DFT results

| formula | space group | system | functional | remark | surface energy [J/m2] |
|---|---|---|---|---|---|
| HfTiGe4 | Amm2, no. 38 | (010) face, 5.6-Å-thick slab | PET-MAD-S 1.6 (machine-learned potential) | doubtful: the cells may differ in a second way, such as a distortion that only some of them made, so their differences needn't come from the stated change | 1.73 |